Formula, Symmetry, Case, Theory, Remark, Result
α-quartz silicon(IV) oxide, "P3221, no. 154", "Ir_Si, charge 0, spin 3/2, about C1 symmetry, nucleus: O with 2 Si at 1.61 Å, 3.57 Å from the atom with the most spin", HSE06, -, ¹⁷O isotropic hyperfine coupling constant -1.74 MHz; ¹⁷O dipolar hyperfine coupling T (A∥ = a_iso + 2T) -0.39 MHz; eQV_zz/h at the ¹⁷O nucleus -5.66 MHz; EFG asymmetry (V_xx − V_yy)/V_zz 0.06; integrated spin magnetization in the atom's Voronoi volume 0.004 electrons; integrated s spin density inside the atomic PAW sphere 0.001 electrons
amorphous InGaZnO4 with a low mass density of 5.53 g cm⁻³, -, "O atom (bonded to 2 In and 2 Zn at 2.00 to 2.35 Å), defect-free, quenched sample 1", r2SCAN, "such values missed their lab check; a learned potential made the glass; the sign means little, as η is near 1", NQCC C_Q for ¹⁷O -2.06 MHz; electric-field-gradient (EFG) asymmetry η 0.99
free-standing (101) slab of polar orthorhombic (Pca21) HfO2 with 8 cation layers, -, "polar axis c, with 1 × (O²⁻ added on the positive face and O²⁻ taken off on the negative face) per 36 Å² cell", LDA on r2SCAN+rVV10 geometries, not checked against measurements, parent bulk phase energy with the monoclinic (P21/c) bulk set to zero 48.6 meV per cation; vacuum level (VL) offset of the +P face with respect to the −P face 1.20 eV